When Mg7NiMo16O32 (Cmm2) is calculated with r²SCAN+U (remark: the magnetic order is undecided), the net spin moment is 0.00 μB/atom.

We ran r2SCAN on the copper zirconium oxide Cu2Zr7O16 (Fddd) and found that its net spin moment is 0.00 μB/atom.